Computed values

IrNi [R-3m] by HISS+SOC → calculated VBM–CBM gap 0.00 eV
FeC2N2S2 [P-1] by rVV10+SOC → net magnetization 0.00 μ_B/atom